Simulation summary

| Crystal | Symmetry | Method | Effective mass of electrons [m_e] |
|---|---|---|---|
| trigonal SnGa2F8 | P-3m1, #164 | DFT-r2SCAN | 1.00 |
| orthorhombic OsScH5 | Cmcm, #63 | DFT-r2SCAN | 0.93 |
| orthorhombic cesium tetrabromothallate(III) (CsTlBr4) | P212121, #19 | r²SCAN+rVV10 | 0.79 |
| rhombohedral RhCu3O6 | R3, #146 | DFT-r2SCAN | 1.90 |
| cubic MoLiFr2I6 | Fm-3m, #225 | r²SCAN+U+rVV10 | 0.77 |
| C10H8N2O4S | P-1 | r²SCAN+rVV10 | 3.40 |
| tetragonal WNa3O4Cl | P4/nmm, #129 | DFT-r2SCAN | 0.73 |
| trigonal LaLi3Sb2 | P-3m1, #164 | DFT-r2SCAN | 0.34 |
| K3Ta3Si2O13 | P-62m | DFT-r2SCAN | 1.20 |
| orthorhombic TcLi3O4 | Pmmn, #59 | DFT-r2SCAN | 2.70 |
| monoclinic Pm2Cl3 | C2/m, #12 | r²SCAN+rVV10 | 1.60 |
| orthorhombic NpMgSr2S5 | Cmc21, #36 | DFT-r2SCAN | 7.60 |
| monoclinic PuCeK2O4 | P2/m, #10 | r²SCAN+U | 9.70 |
| Sr3Y2O6 | I4/mmm | DFT-r2SCAN | 0.42 |
| rhombohedral AgBa2O2F | R-3m, #166 | DFT-r2SCAN | 1.20 |
| triclinic InMnBi2O6 | P1, #1 | r²SCAN+U | 1.40 |
| SnVO4 | Cmmm | r²SCAN+U | 2.70 |
| monoclinic C5H12ClN | P21/c, #14 | r²SCAN+rVV10 | 3.90 |
| monoclinic Re2Lu5O12 | C2/m, #12 | DFT-r2SCAN | 1.10 |
| trigonal OsTlRbF6 | P312, #149 | DFT-r2SCAN | 49.00 |
| monoclinic strontium metaphosphate (SrP2O6) | P21/c, #14 | DFT-r2SCAN | 0.52 |
| C19H17ClO | P21 | r²SCAN+rVV10 | 22.00 |
| RbYCuBr6 | P1 | r²SCAN+rVV10 | 21.00 |
| monoclinic InCl5 | P2/m, #10 | r²SCAN+rVV10 | 0.74 |
| rhombohedral ScAgSe2 | R3m, #160 | DFT-r2SCAN | 0.72 |
| orthorhombic Cu3AsS4 | Pmn21, #31 | DFT-r2SCAN | 0.16 |
| monoclinic ZrMnLa2S6 | P21/c, #14 | DFT-r2SCAN | 2.00 |
| rhombohedral ordered Cd0.8Zn0.2Se | R3m, #160 | r²SCAN+rVV10 | 0.11 |
| HgGaTeCl | P3m1 | r²SCAN+rVV10 | 0.36 |
| PdSe2 | C2/c | DFT-r2SCAN | 0.22 |
| Y3BeCrS7 | P63 | DFT-r2SCAN | 3.20 |
| monoclinic CrV2P3O12 | C2/c, #15 | r²SCAN+U | 20.00 |